| Crystal | Symmetry | Case | Theory | Harmonic frequency calculated in the 72-atom host supercell with one k-point [1/cm] |
|---|---|---|---|---|
| α-SnO | P4/nmm | F on O's site next to interstitial H, charge +2, C1 symmetry, local vibrational mode: the 2nd highest of 3, a bend or wag of H across its bond to O | HSE06 at r2SCAN's lattice | 1019 |